Compound; Symmetry; Functional; Result
tetragonal Ca₂NiIn₈; #123; r²SCAN; "unscreened intraband plasma energy 5.42 eV; smallest principal Drude plasma energy ħω_p 4.48 eV; lowest plasmon frequency 11.76 eV; localized surface plasmon resonance quality factor −ε_1/ε_2 at 633 nm 0.93; solar-weighted absorptance of an optically thick sample 24 %; luminous transmittance T_lum for a 10 nm thin film 18 %"
hexagonal Ba₂Mg₆Ag₃; #189; r²SCAN; "number of electrons in occupied 5p states per Ba atom 6.0; centre of gravity of the occupied Ba 5p states with respect to the Fermi energy -14.07 eV; number of electrons in occupied 4d states per Ag atom 9.9; centre of gravity of the occupied Ag 4d states with respect to the Fermi energy -5.11 eV"
tetragonal YRuRhGe₂; #119; r²SCAN; N(E_F) 0.35 per eV per atom
trigonal ScThI₆; #162; r2SCAN+rVV10; "mean Sc Bader volume 12.5 Å³; mean Th Bader volume 23.3 Å³; mean I Bader volume 49.7 Å³"
monoclinic Cs₄UGe₈O₂₀; #14; r2SCAN+U; "depth of the other spin channel's band edge below the valence band maximum 2.38 eV; opposite-spin conduction band edge above the CBM 0.02 eV"
tetragonal Hf₃MnRh₂; #123; r²SCAN; "reflectivity at 450 nm 47 %; reflectivity at 550 nm 47 %; reflectivity at 633 nm 48 %; reflectivity at 650 nm 48 %"
triclinic WPd₇Pt₄; #2; r²SCAN; calculated band gap 0.00 eV
tetragonal NiAu₅Zn₄; #123; r²SCAN; "imaginary part of the interband dielectric function at 0.5 eV 78; imaginary part of the interband dielectric function at 0.75 eV 46; imaginary part of the interband dielectric function at 1 eV 30; imaginary part of the interband dielectric function at 1.25 eV 24; imaginary part of the interband dielectric function at 1.5 eV 19; imaginary part of the interband dielectric function at 2 eV 12"
rhombohedral Cs₃VBr₆; #167; r2SCAN+U+rVV10; "number of electrons in occupied 5p states per Cs atom 6.0; centre of gravity of the occupied Cs 5p states with respect to the top of the valence band -6.87 eV; number of electrons in occupied 3d states per V atom 3.4; centre of gravity of the occupied V 3d states with respect to the top of the valence band -1.52 eV; number of electrons in occupied 4p states per Br atom 5.6; centre of gravity of the occupied Br 4p states with respect to the top of the valence band -1.42 eV"
triclinic Al₁₉CrO₃₀; #1; r2SCAN+U; ΔH_f -3.34 eV/atom
tetragonal Cd₄BeSe₅; #82; r2SCAN+rVV10; "ab-plane hole mass 0.79 m_e; hole effective mass along the c axis 0.87 m_e"
monoclinic CoGeAsO₆; #15; r2SCAN+U; "d ln μ/d ln V of the magnetic moment μ -0.05; bulk modulus B 199 GPa"